crystal	symmetry	functional	slope of E_g(T) at 300 K from lattice expansion alone [meV/K]	zero-point lattice expansion (ZPLE) contribution to the band gap ZPR [meV]	ΔE_g(300 K) from thermal expansion (incl. zero-point) [meV]
Zn₂SeS	R3m	r2SCAN	-0.10	-21	-38
SrCa2O3	P-3m1	r2SCAN	0.02	5	9